Compound; Case; Functional; Result
4H-SiC; Cl–C complex (Cl_C–C_Si), 4H polytype, charge +3, Cs symmetry, local vibrational mode: the 3rd highest of 4, mostly of atoms other than the defect's C, in a phonon gap; r²SCAN; "modal kinetic energy fraction (one C at 1.54 Å from the defect C) 0.42; modal kinetic energy fraction (one C at 1.53 Å from the defect C) 0.27"
Si-I; C–Ga complex (Cᵢ–Ga_Si), charge -1, Cs symmetry, local vibrational mode: the 2nd highest of 3; r²SCAN; "mode kinetic energy fraction on the defect C 0.71; kinetic energy fraction of the mode localized on a Si neighbor at 1.75 Å from the defect C 0.20; kinetic energy fraction of the mode localized on a Si neighbor at 1.81 Å from the defect C 0.06; kinetic energy fraction of the mode localized on a Si neighbor at 1.78 Å from the defect C 0.02; angular deviation from ⟨111⟩ of the motion of the carbon atom in the defect 24 °"